rev-vdW-DF2//r²SCAN+rVV10 predicts that the reaction NH3(g) + CH3* → NH2* + CH4(g) (exchange with a surface group; the molecule's H atom bonds to the surface group's C atom, and the rest of the molecule stays on the surface) at a surface Ga atom on otherwise clean GaN(10-10), with one Si atom in the nearest like top site that isn't bonded to the site (a neighbouring N bears H, 1.32 nm² cell) (remark: not checked against measurements) has an adsorption energy before reaction (negative if bound) of -1.86 eV, an energy of reaction between isolated reactants and isolated products of -1.07 eV, an E_rxn with the gaseous product still adsorbed, relative to the separated reactants of -1.27 eV and a desorption energy E_des (gaseous product) of 0.20 eV.

HSE06-D3(BJ)//r²SCAN+rVV10 gives the reaction O-H* + O-Mg(C5H5)* → (O)2Mg* + CpH (later ligand exchange; following O-H* + MgCp2 → O-Mg(C5H5)* + CpH; the grafted Mg is bonded to two O and one OH of the surface) on (001) surface of monoclinic HfO₂, hydroxylated with 7.6 bridging OH per nm² (lateral cell size 1.06 nm²) (remark: not checked against measurements) a reaction energy ΔE with the products at infinite separation of 2.55 eV, a ΔEr (to separated products, best site found) of 1.62 eV, a ΔE_rxn to the adsorbed products, prior to product desorption of 1.18 eV and a desorption energy of the gaseous byproduct of 1.38 eV.

PBEsol (partly with r²SCAN force constants) + T-matrix and Boltzmann transport predicts that substitutional zinc in cubic diamond (C) (charge state 0, 2 unpaired spins) (remark: the same calculation in r2SCAN missed its lab check; leaves out scattering by the defect's spin or reorientation; rough, as its spin state depends on the k-points) has a critical defect density nc for a 10% loss of lattice thermal conductivity (LTC) at 300 K of 3.3e+17 cm⁻³ and a critical defect density nc for a 50% loss of lattice thermal conductivity (LTC) at 300 K of 8.4e+18 cm⁻³.

RPBE on rescaled r²SCAN geometries gives B trapped at a vacancy of Co in CoSi (P213) (B next to 3 Co and 4 Si, including the vacancy's formation, B taken from B2H6 with release of H2, removed Co referred to the pure element) (remark: not checked against measurements) a solution energy without ZPE correction of 3.75 eV and a dissolution energy with r2SCAN zero-point correction of 3.40 eV.

transition-state theory on HSE06-D3(BJ)//r²SCAN+rVV10 with a CCSD(T) cluster correction gives the reaction SnCl2(g) + H* → SnHCl2* (insertion in a surface bond) at a surface Si atom on hydrogen-terminated Si(111) surface (lateral cell size 1.15 nm²) (remark: not checked against measurements) a lg(r/s⁻¹) per vacant site for reaction from the gas phase at 400 °C and 1 Torr of -6.7, a lg(r/s⁻¹) per vacant site for reaction from the gas phase at 600 °C and 1 Torr of -4.8, a lg(r/s⁻¹) per vacant site for reaction from the gas phase at 800 °C and 1 Torr of -3.6, a lg(r/s⁻¹) per vacant site for reaction from the gas phase at 1000 °C and 1 Torr of -2.7, a log10 of the first-order rate constant in s⁻¹ for barrier crossing from the adsorbed state at 400 °C of 0.8 and a log10 of the first-order rate constant in s⁻¹ for barrier crossing from the adsorbed state at 600 °C of 3.4.

r2SCAN predicts that an O atom (bonded to 3 In; 2.80 Å from the defect) at interstitial H (charge -1; as H on metal; nearest metals In at 1.8 Å, In at 1.9 Å, Ga at 2.8 Å, In at 3.1 Å and In at 3.4 Å) in amorphous In-Ga oxide (In:Ga = 3:1) (remark: not checked against measurements; a learned potential made the glass; usually not the lowest form at this charge; without the cell's charged background, about 0.2 eV higher per unit of positive charge; with the core hole its sign may differ) has an initial-state oxygen 1s core-electron binding energy minus its mean value in the film without defects of -0.50 eV and an initial-state contribution to the O 1s binding energy shift, referenced to the same atom with no defect present of -0.33 eV.

TASK predicts that O vacancy with added H near the amorphous Hf₀.₅Zr₀.₅O₂/amorphous SiO₂ interface (1.2 Å into the a-Hf₀.₅Zr₀.₅O₂ from interface 1) (remark: one site in one model; a metastable level in HSE06; the passivant doesn't stay bonded at the defect; includes a wider rearrangement of the stack; the same calculation in HSE06 missed its lab check) has a defect level (+3/+2) above EV of a-Hf₀.₅Zr₀.₅O₂ of 4.41 eV.

PBEsol on HSE06 geometries gives antisite gallium on the phosphorus sublattice in zinc-blende GaP (charge +1, spin 3/2, about Td symmetry, nucleus: P with 4 Ga at 2.36 Å, 6.68 Å from the atom with the most spin, mean of 12 alike) (remark: the ground state is unsure; the isotropic part lacks core polarization; in a test radical the isotropic part was over 25% off the all-electron value) an isotropic ³¹P hyperfine coupling constant of -0.19 MHz and a ³¹P anisotropic hyperfine coupling constant b (A∥ = a + 2b) of 0.59 MHz.

ωB97M-V/SMD//B3LYP-D4 gives the aqueous reaction of OH⁻ and N(CH₃)₄⁺ with Si(OH)₂F-NHSiH₃ (a model cluster for Si3N4) that breaks the Si–N bond (with 3 extra water molecules treated explicitly, 1 mol L⁻¹ preassembled etchant, via an associative pathway) (remark: this method missed its lab check) a Gibbs free energy of the fourth transition state (Si-N bond cleavage) relative to the separated reactants at 25 °C of -7.1 kJ mol⁻¹ and a product-complex free energy at 25 °C, referenced to the free reactants of -52.9 kJ mol⁻¹.

LC-ωPBE-D3(BJ)/SMD//B3LYP-D4 gives the aqueous reaction HOCl + H16Si10 (SMILES [SiH2]1[SiH]2[SiH2][SiH]3[SiH2][SiH]1[SiH2][SiH]([SiH2]2)[SiH2]3) → HCl + H16OSi10 (SMILES O[SiH]1[SiH]2[SiH2][SiH]3[SiH2][SiH]([SiH2]2)[SiH2][SiH]1[SiH2]3) (1 M in pure H2O, no dissociation, no explicit solvent waters) (remark: checked against only a few measurements) a ΔG_rxn at 25 °C of -321.2 kJ mol⁻¹.

r²SCAN+rVV10 predicts that the reaction Ge-Se + HCl → Ge-Cl + H-Se of one molecule with one Ge-Se bond in GeSe₂ glass (a single 2.4 Å bond, picked for its low product energy, between the attacked Ge (bound to 4 Se) and the leaving Se (bound to 2 Ge, bond angle 79°)) (remark: this method missed its lab check on reaction energies; a learned potential made the glass) has a reaction energy ΔE referenced to the isolated molecule and the bare glass, negative if favorable of -0.33 eV.

HSE06 on r²SCAN geometries predicts that an O atom (bonded to 3 Ga and 1 Zn; 2.91 Å from the defect) at interstitial H (charge -1; as a hydroxyl; nearest metals Ga at 2.3 Å, Ga at 2.5 Å, Ga at 2.5 Å, Ga at 2.9 Å and In at 3.3 Å) in amorphous In-Ga-Zn oxide (In:Ga:Zn = 1:4:1) (remark: such values missed their lab check; a learned potential made the glass; metals trap two of the electrons, and in HSE06 such forms are almost never as stable as charge +1; includes a lasting rearrangement of the glass) has a ¹⁷O QCC (C_Q) of -2.43 MHz.

PBEsol predicts that the band of the antisymmetric Si-Cl stretch of Cl bonded to Si (2 modes per cell) at the reacting site after the step O-H* + O-Si(SiCl3)Cl2* → (O)2Si(SiCl3)Cl* + HCl (earlier: Si2Cl6 binds at O-H and loses Cl as HCl; SiCl3 = trichlorosilyl) on OH-terminated amorphous InGaZnO₄ (6.9 OH nm⁻²) (A_cell = 1.2 nm²) (remark: not checked against measurements; one small patch, and a learned potential made the glass; another conformer than in r2SCAN+rVV10; a dipole slope is far from the other methods'; the product may have lower forms; rough, from few k-points) has an infrared band strength per cell, summed over the two in-plane axes of 170 km/mol.

RPBE//rev-vdW-DF2 predicts that Ru(C2H5)Cp(CO)2 adsorbed on Ru(10-15) precovered with 11.8 H per nm² (1.69 nm² cell) (remark: the same calculation in rev-vdW-DF2 missed its lab check on clean surfaces; it binds differently on the clean surface) has an adsorption energy penalty vs. the clean surface (positive = weaker binding) of 1.37 eV.

RPBE//r²SCAN+rVV10 predicts that the etch step (*Si)SiCl3 → *SiCl + SiCl2(g) (SiCl2 leaving; once the site has reacted with 2 Cl2) on Si0.5Ge0.5(100)-(2×1), with one Cl on each dimer atom (at the Si that starts bonded to Cl at 2.05, Cl at 2.05, Cl at 2.06 and Si at 2.46 Å, whose 2.06 Å bond breaks, whose 2.46 Å bond breaks, 1.22 nm² cell) (remark: r2SCAN+rVV10 missed its lab check on desorption; includes the strain of a crowded layer; may include the relief of strain in an etched pit; one random arrangement of the alloy) has an energy of reaction to form the isolated products of -0.51 eV and a desorption energy E_des of the volatile product of -0.61 eV.

PBEsol on HSE06 geometries gives interstitial oxygen adjacent to interstitial oxygen in C-type Y₂O₃ (charge -1, spin 1/2, about C1 symmetry, nucleus: Y with 7 O at 2.23 to 2.37 Å, 2.26 Å from the atom with the most spin) (remark: this charge is never the stable one) a Voronoi spin population of the atom of -0.005 electrons.